{"formula": "Ga2CoPr", "sg": "No. 65", "xc": "r²SCAN", "ΔH_f [eV atom⁻¹]": -0.5}
{"formula": "CoSe2 (cobalt diselenide)", "sg": "No. 61", "xc": "r²SCAN", "ΔH_f [eV atom⁻¹]": -0.3, "measured": "CoSe2 (phase not stated): formation enthalpy = -105.5 kJ/mol (298 K)"}
{"formula": "SnFe2Ge", "sg": "No. 164", "xc": "r²SCAN", "ΔH_f [eV atom⁻¹]": 0.0}
{"formula": "ZnCd2MgSi4As8", "sg": "No. 81", "xc": "HSE", "ΔH_f [eV atom⁻¹]": -0.3}
{"formula": "olivine-type Mn2SiSe4", "xc": "r2SCAN+rVV10", "ΔH_f [eV atom⁻¹]": -0.7}
{"formula": "Sc2Mg2Te5", "sg": "No. 164", "xc": "r2SCAN+rVV10", "ΔH_f [eV atom⁻¹]": -1.0}
{"formula": "AlIrMn2", "sg": "No. 31", "xc": "r²SCAN", "ΔH_f [eV atom⁻¹]": -0.6}
{"formula": "Zn3WAs4", "sg": "No. 2", "xc": "r2SCAN+rVV10", "ΔH_f [eV atom⁻¹]": -0.1}
{"formula": "Ti2Cu2Nd2Ba2O11", "sg": "No. 123", "xc": "r²SCAN", "ΔH_f [eV atom⁻¹]": -2.9}
{"formula": "MoAgAsS", "sg": "P63mc", "xc": "r2SCAN+rVV10", "ΔH_f [eV atom⁻¹]": -0.4}
{"formula": "AgRb3O", "sg": "No. 194", "xc": "r²SCAN", "ΔH_f [eV atom⁻¹]": -0.6}
{"formula": "EuTiCr3As5", "sg": "P-6m2", "xc": "r²SCAN", "ΔH_f [eV atom⁻¹]": -0.7}